gaseous SiF4(thf), name: tetrafluoro(tetrahydrofuran)silicon; G0W0@ωB97X-D3(BJ)//ωB97X-D3(BJ); BE of occupied level 1 (levels counted from the highest, degeneracies grouped): 11.3 eV; BE of occupied level 2 (levels counted from the highest, degeneracies grouped): 12.7 eV; BE of occupied level 3 (levels counted from the highest, degeneracies grouped): 12.9 eV; BE of occupied level 4 (levels counted from the highest, degeneracies grouped): 13.2 eV; BE of occupied level 5 (levels counted from the highest, degeneracies grouped): 13.3 eV; BE of occupied level 6 (levels counted from the highest, degeneracies grouped): 14.8 eV
gaseous Cr(PF3)2, name: bis(trifluorophosphine)chromium; G0W0@ωB97X-D3(BJ)//ωB97X-D3(BJ) (remark: not checked against measurements); BE of occupied level 1 (levels counted from the highest, degeneracies grouped): 6.4 eV; BE of occupied level 2 (levels counted from the highest, degeneracies grouped): 7.4 eV; BE of occupied level 3 (levels counted from the highest, degeneracies grouped): 8.3 eV; BE of occupied level 4 (levels counted from the highest, degeneracies grouped): 8.6 eV; BE of occupied level 5 (levels counted from the highest, degeneracies grouped): 8.8 eV; BE of occupied level 6 (levels counted from the highest, degeneracies grouped): 11.9 eV
gaseous WO2(NMe2), name: (dimethylamido)dioxotungsten; G0W0@ωB97X-D3(BJ)//ωB97X-D3(BJ) (remark: not checked against measurements); BE of occupied level 1 (levels counted from the highest, degeneracies grouped): 8.8 eV; BE of occupied level 2 (levels counted from the highest, degeneracies grouped): 10.2 eV; BE of occupied level 3 (levels counted from the highest, degeneracies grouped): 10.8 eV; BE of occupied level 4 (levels counted from the highest, degeneracies grouped): 11.3 eV; BE of occupied level 5 (levels counted from the highest, degeneracies grouped): 12.0 eV; BE of occupied level 6 (levels counted from the highest, degeneracies grouped): 12.7 eV
gaseous TeO2Cl2, name: dichlorodioxotellurium; G0W0@ωB97X-D3(BJ)//ωB97X-D3(BJ); BE of occupied level 1 (levels counted from the highest, degeneracies grouped): 12.0 eV